Computed values

* Zr3O [R-3c], +1.5% uniaxial strain along [0001], other dimensions held: AM05 computed E_gap 0.00 eV
* orthorhombic IrCoTi [Imma]: r2SCAN computed E_gap 0.00 eV
* trigonal ZnPbI4 [P3m1], biaxially strained by +1.2% in the (0001) plane: PBE+D3(BJ) computed E_gap 1.41 eV
* tetragonal lutetium orthoniobate [P-4m2]: r2SCAN computed E_gap 1.76 eV
* SnYSbS4, isolated sheet: GLLB-SC computed E_gap 1.66 eV
* orthorhombic TiHfO2S2 [Cmmm]: revTPSS computed E_gap 0.00 eV
* orthorhombic hafnium germanate [Cmmm]: PBEsol0 computed E_gap 4.01 eV
* CsOs2O6 [Fd-3m], +3% uniaxial strain along [001]: PBE computed E_gap 0.00 eV [measured: unstrained CsOs2O6 (β-pyrochlore, Fd-3m): band gap 0 eV (a metal, no gap)]